DFT results

the gas-phase dissociation BOBr → BBr + O
functional: CCSD(T)//ωB97X-D3(BJ)
remark: not checked against measurements
D_0: 8.18 eV

reaction NbF₂Cl(g) → NbFCl(g) + F(g)
functional: r²SCAN-D4//ωB97X-D3(BJ)
remark: not checked against measurements
D_0: 5.92 eV

the gas-phase dissociation TiBr2 → TiBr + Br
functional: B2GP-PLYP-D3(BJ)//ωB97X-D3(BJ)
remark: not checked against measurements
D_0: 4.44 eV

homolytic cleavage of the Pd–H bond in gaseous PdH
functional: B2GP-PLYP-D3(BJ)//ωB97X-D3(BJ)
remark: not checked against measurements
D_0: 2.14 eV

gas-phase dissociation Se(NMe2)(OH) → Se(OH) + NMe2
functional: CCSD(T)//ωB97X-D3(BJ)
remark: not checked against measurements
D_0: 2.32 eV

reaction VOF(g) → VO(g) + F(g)
functional: PBE0-D3(BJ)//ωB97X-D3(BJ)
remark: not checked against measurements
D_0: 5.47 eV

gas-phase dissociation MoMe5 → MoMe4 + CH3
functional: PBE0-D3(BJ)//ωB97X-D3(BJ)
remark: not checked against measurements
D_0: 1.19 eV

gas-phase dissociation InCpMe → InMe + Cp
functional: CCSD(T)//ωB97X-D3(BJ)
remark: not checked against measurements
D_0: 1.19 eV

gas-phase dissociation Mo(NtBu)(NH2)2 → Mo(NtBu)(NH2) + NH2
functional: B2GP-PLYP-D3(BJ)//ωB97X-D3(BJ)
remark: not checked against measurements; a ground state's spin is unsure
D_0: 3.64 eV

the gas-phase dissociation GeMe2Br2 → GeMeBr2 + CH3
functional: B2GP-PLYP-D3(BJ)//ωB97X-D3(BJ)
remark: not checked against measurements
D_0: 3.26 eV

gas-phase dissociation nPrCOOH → CH3CH2CH2CO2 + H, parent molecule: butyric acid
functional: B2GP-PLYP-D3(BJ)//ωB97X-D3(BJ)
remark: not checked against measurements
D_0: 4.57 eV

the gas-phase dissociation TaHF4 → TaHF3 + F
functional: B2GP-PLYP-D3(BJ)//ωB97X-D3(BJ)
remark: not checked against measurements
D_0: 6.08 eV